Formula & Space group & Method & Density of states within about 0.4 eV of the Fermi level [states/eV per atom] \\
\hline
tetragonal Ir$_8$Pt & No. 139 & PBEsol & 1.002 \\